When Ir on Sn's site in rutile SnO2 (space group P42/mnm) (charge +2, spin 1/2, about D2h symmetry, nucleus: Sn with 6 O at 2.05 to 2.12 Å, 3.22 Å from the atom with the most spin, mean of 2 alike) is calculated with DD-PBE0 on HSE06 geometries (remark: the isotropic part lacks core polarization), the ¹¹⁹Sn isotropic hyperfine parameter is 92.1 MHz and the A_dip(¹¹⁹Sn) (A∥ = A_iso + 2A_dip) is -1.11 MHz. When a surface O atom (bonded to Si, and to Sb of the adsorbate; 0.4 Å below the adsorbate-free surface's top heavy atom) beside the adsorbed product of the step O-SbCl2* + Sb(SiMe3)3 → O-SbCl(Sb(SiMe3)2)* + SiMe3Cl (earlier: SbCl3 binds at O-H and loses Cl as HCl) on hydroxylated α-cristobalite SiO2(101) (single silanols, 4.9 OH/nm²) (adsorbed at an areal density of 0.61/nm²) is calculated with HSE06 ΔSCF on r²SCAN+rVV10 geometries (remark: its lab check passed, but had no case like this; the product may have lower forms; less sure, as electrons probably drifted into a level that the hole pulls down), the binding energy E_b of the oxygen 1s level with respect to the vacuum level of the surface without adsorbates (calibrated to one measured line) is 536.65 eV and the O 1s CLS relative to the substrate component is -1.30 eV. When an O atom (bonded to 1 Ga and 3 Zn; 2.96 Å from the defect) at an O vacancy (charge 0; the missing O was bonded to 1 Ga and 3 Zn; nearest metals Zn at 1.2 Å, Ga at 1.4 Å, Zn at 3.0 Å, Zn at 3.2 Å and Ga at 3.2 Å) in amorphous 1:3:2 indium-gallium-zinc oxide is calculated with HSE06 on r²SCAN geometries (remark: such values missed their lab check; a learned potential made the glass; includes a lasting rearrangement of the glass), the NQCC C_Q for ¹⁷O is 2.71 MHz. We ran DD-PBE0 on HSE06 geometries on a Ca dopant on an Al site next to a Ca dopant on an Al site (CaAl–CaAl) in w-AlN (charge 0, spin 1, about C1 symmetry, nucleus: Al with 4 N at 1.84 to 1.89 Å, 1.84 Å from the atom with the most spin, mean of 2 alike) (remark: the isotropic part lacks core polarization) and found that its ²⁷Al isotropic hyperfine coupling constant is -14.3 MHz and its ²⁷Al dipolar hyperfine coupling b (A_∥ = a_iso + 2b) is 0.52 MHz. We ran r²SCAN on an O atom (bonded to 4 In at 2.16 to 2.38 Å) in amorphous In2O3 (defect-free, melt-quenched sample 6) (remark: such values missed their lab check; a learned potential made the glass) and found that its NQCC C_Q for ¹⁷O is 2.80 MHz and its asymmetry parameter η of the electric field gradient tensor is 0.23. We ran ωB97M-V/SMD//B3LYP-D4 with no outer waters on aqueous-phase [MoO3(C6H5O3)(H2O)]− (distorted octahedral, singlet, ligand bound by 1 carbonyl O and 1 phenolic O; ligand, in any protonation state: maltolate) and found that its IAO partial charge of Mo is 1.79 e, its intrinsic atomic orbital charge on the maltolate ligand is -0.49 e, its average partial charge on an oxo oxygen atom from intrinsic atomic orbital analysis is -0.80 e, its IAO-derived charge of the aquo ligand is 0.08 e and its IAO charge on the most positive H is 0.420 e. When the etch step (*O)Si(OH)3 + H2O(g) + H2O(g) → *OH + H2O(g) + Si(OH)4(g) (H2O breaking the last Si-O back bond, with a second H2O as the proton's relay; once the site has reacted with 2 H2O) on amorphous Si2N2O terminated with 1.7 NH2, 3.4 OH and 3.4 NH groups per nm² (at the silicon atom originally bound to oxygen at 1.62, 1.63, 1.63 and 1.68 Å, with the 1.68 Å bond being cleaved, 1.18 nm² slab model) is calculated with r²SCAN+rVV10 (remark: one patch of a glass that a learned potential made; one site of one small amorphous model; the surface is metastable, as it has a lower form), the highest occupied orbital energy of the initial slab on the absolute vacuum scale is -5.47 eV and the energy of the lowest unoccupied state of the initial slab, referenced to vacuum is -1.11 eV. When the reaction Mo((CH3)3CN)2(N(CH3)2)2* → Mo((CH3)3CN)(N(CH3)2)2* + (CH3)3CN* on Si-terminated tetragonal MoSi2(112) precovered with 3.6 I per nm² (supercell area of 1.65 nm²) is calculated with harmonic transition-state theory on RPBE//rev-vdW-DF2 (remark: the surface itself rearranges; may be too fast, as any rise to the separated fragments isn't counted), the log₁₀ of the reaction probability per gas-surface collision at 300 °C, without blocking by the layer is -49.7. We ran B3LYP-D4/C-PCM on the transition state in the aqueous cleavage of the Si-O bond of Si(CH3)2(OH)-OSiH3 (a cluster model of a low-k organosilicate) by H3PO4 with H3O⁺ (3 further explicit waters, etchant at 1 mol/L, its parts already together, direct path with no adduct; at this point: Si-O forms, Si-O breaks and 2 H transfers) and found that its distance between the central Si and the leaving O is 1.901 Å, its modulus of the imaginary frequency ω_i is 597 1/cm, its internuclear distance of the nascent Si–O bond is 1.955 Å and its angle between the forming bond and the leaving-group bond is 173 degrees. When Al(CH3CH(CH2)CH3)3 adsorbed on Al/Ni-terminated NiAl(110) precovered with 1.8 acac per nm² (1.64 nm² cell, acac: acetylacetonate) is calculated with r²SCAN+rVV10//rev-vdW-DF2 (remark: the same calculation in rev-vdW-DF2 missed its lab check on clean surfaces; an adsorbed state may be short-lived), the adsorption energy difference from the bare surface (positive if weaker) is 0.02 eV. When an O atom (bonded to 3 Ga; 3.15 Å from the defect) at an O vacancy with one H 2.1 Å away (charge -1; as H on metal; the missing O was bonded to 2 In and 1 Ga; the metals nearest to the vacant site are Ga at 1.6 Å, In at 2.0 Å, In at 2.2 Å, In at 3.7 Å and Ga at 3.7 Å) in amorphous oxide of In and Ga in the atomic ratio 1:1 is calculated with HSE06 on r²SCAN geometries (remark: such values missed their lab check; a learned potential made the glass; it may ionize in a larger cell; metals trap two of the electrons, and in HSE06 such forms are almost never as stable as charge +1), the NQCC C_Q for ¹⁷O is 6.00 MHz. When a Fe dopant on a Ga site next to Be at an interstitial site (Fe_{Ga}–Be_{i}) in alpha-GaN (charge +2, Cs symmetry, local vibrational mode: the 2nd highest of 5) is calculated with PBEsol at r²SCAN's lattice, the harmonic vibrational frequency is 807 1/cm. When adsorbed Cl on N(CH3)2-precovered (3.8 nm⁻²) Ni-terminated δ-Ni2Si(100) (cell axes ordered b < a < c) (supercell area of 1.05 nm²) is calculated with r²SCAN+rVV10//rev-vdW-DF2 (remark: the same calculation in rev-vdW-DF2 missed its lab check on clean surfaces; may include the slab's own magnetism; the layer rearranges into a higher form than its reference, and a lower one may exist), the binding energy to the surface (negative if bound) is -3.52 eV and the adsorption energy difference from the bare surface (positive if weaker) is 0.16 eV. We ran r²SCAN + T-matrix and Boltzmann transport on Fe at an interstitial site (Fe_{i}) in alpha-Al2O3 (space group #167) (charge state +3, 1 unpaired electron, free-carrier scattering neglected, directionally averaged) (remark: this method missed its lab check on dopants that give free carriers; the defect's scattering is probably a little low; leaves out scattering by the defect's spin or reorientation) and found that its critical defect concentration for a 10% drop in κ_L at 300 K is 2.4e+19 cm^-3 and its critical defect concentration for a 50% drop in κ_L at 300 K is 3.7e+20 cm^-3. When a Mo atom (in C5MoO5; bonded to 5 C, and to O of the surface) of reacted Mo(CO)6 (split into C5MoO5 (on O) and CO (on W)) on W(110), with half a layer of O in threefold hollows (2×1) (coverage 0.88 per nm²) is calculated with RPBE ΔSCF on r²SCAN+rVV10 geometries (remark: not checked against measurements; other products may be lower; less sure for a transition metal in a compound), the Mo 3d5/2 core-level shift vs. Mo bonded to 6 C in gaseous molybdenum hexacarbonyl (adsorbate-free surface work function added) is -1.72 eV. When a Na dopant on a Mg site next to the O vacancy (NaMg–VO) in rock-salt MgO (0 charge state, total spin 1/2, approximate point group C_4v) is calculated with DD-PBE0 on HSE06 geometries, the N↑ − N↓ summed over all Mg atoms is 0.67 electrons, the N↑ − N↓ summed over all Na atoms is 0.11 electrons and the N↑ − N↓ summed over all O atoms is 0.22 electrons.